Simulation summary

- Ga3B2NP4 (space group No. 160): SCAN+rVV10 average volume per atom 15 Å^3/atom
- AlB2N3 (space group No. 186), (0001) in-plane biaxial strain of -1%: r2SCAN average volume per atom 7 Å^3/atom